{"formula": "Sn2GeSi", "sg": "I-42d", "xc": "HISS", "calculated band gap [eV]": 1.04}
{"formula": "Y4Ga2O", "sg": "I4/mmm", "xc": "PBEsol", "formation enthalpy [eV per atom]": -1.24}
{"formula": "Mg2ZnO3", "sg": "I4/mmm", "xc": "PBEsol", "cell length a [angstrom]": 2.996, "lattice constant c [angstrom]": 12.68, "ρ [g cm⁻³]": 4.728, "avg. NN distance rNN [angstrom]": 2.105}
{"formula": "TaNb3CN3", "sg": "P4mm", "xc": "HSE06", "density of states N(E) averaged over approximately EF ± 0.2 eV [states/eV per atom]": 0.324}